r²SCAN run on rhombohedral cadmium metastannate, (11-20)-oriented surface, 8.2 Å thick finished: ionization potential (IP) = 7.07 eV
HSE06@PBE run on rock-salt YN (Fm-3m), (001) surface, 7.4 Å film finished: ionization potential (IP) = 3.91 eV
GGA-PBE run on MgZnO2 (R3m, no. 160), (11-20)-oriented surface, 9.8 Å thick finished: ionization potential (IP) = 5.54 eV
GGA-PBE run on NbVO5 (Pmn21), (100) surface, 7.4 Å film finished: ionization potential (IP) = 7.00 eV
GGA-PBEsol run on Sc3Ga2N5 (I4/mmm), (110) surface, 6.6 Å film finished: ionization potential (IP) = 3.98 eV
PBE+D3(BJ) run on β-indium monoselenide (P63/mmc, no. 194), nanosheet, 1 monolayer finished: ionization potential (IP) = 6.00 eV
GGA-PBEsol run on BeZn2SSe2 (P3m1, no. 156), (11-20)-oriented surface, 3.8 Å thick finished: ionization potential (IP) = 6.16 eV
HSE run on GeSb2S2Te2 (R3m, no. 160), nanosheet, 1 monolayer (remark: doubtful) finished: ionization potential (IP) = 4.55 eV
HSE run on BiSbSeTe2 (C2/m, no. 12), nanosheet, 2-layer-thick film finished: ionization potential (IP) = 5.11 eV
LDA run on beta-germanium nitride (P63/m, no. 176), (0001)-oriented surface, 6.2 Å thick finished: ionization potential (IP) = 6.46 eV
r²SCAN run on rutile tin dioxide (P42/mnm, no. 136), (001)-oriented surface, 6.5 Å thick finished: ionization potential (IP) = 7.23 eV [observed: SnO2 (P42/mnm): ionisation energy = 8.6 eV]
GGA-PBEsol run on Hg2ZnSSe2 (Cm, no. 8), (010)-oriented surface, 8.5 Å thick finished: ionization potential (IP) = 5.63 eV
HSE run on MgI2, Te substituting for I in a sheet, 1 in 24 finished: ionization potential (IP) = 6.56 eV
GGA-PBE run on monoclinic HfO2 (P21/c), (010) surface, 10.3 Å film finished: ionization potential (IP) = 3.63 eV
rSCAN run on AuBr (P42/ncm), sheet, 5 layers finished: ionization potential (IP) = 5.62 eV
HSEsol run on Al4P2AsSb (R3m, no. 160), (11-20)-oriented surface, 6.0 Å thick (remark: doubtful: the step to a band edge, which was taken from another method's bands, may not hold here) finished: ionization potential (IP) = 5.57 eV
LDA run on Ga2InP2As (Imm2, no. 44), (010)-oriented surface, 12.0 Å thick finished: ionization potential (IP) = 5.14 eV
r²SCAN run on alpha-germanium telluride, (11-20)-oriented surface, 12.7 Å thick finished: ionization potential (IP) = 4.90 eV
GGA-PBE run on MgZnSSe (R3m), (11-20) surface, 6.0 Å film finished: ionization potential (IP) = 5.98 eV
GGA-PBE run on Ge4Si (C2/m, no. 12), (100)-oriented surface, H-capped slab of thickness 17.4 Å finished: ionization potential (IP) = 4.49 eV
GGA-PBEsol run on LiNbS3 (R3c, no. 161), (11-20)-oriented surface, 9.5 Å thick finished: ionization potential (IP) = 6.39 eV
vdW-DF-cx run on GeSiO4 (C2221, no. 20), (110)-oriented surface, 10.0 Å thick finished: ionization potential (IP) = 8.07 eV
PBE+D3(BJ) run on InGaAlAs3 (P3m1), (11-20) surface, 6.2 Å film finished: ionization potential (IP) = 5.13 eV
rSCAN run on BC8 carbon, (001)-oriented surface, H-capped slab of thickness 6.7 Å finished: ionization potential (IP) = 3.73 eV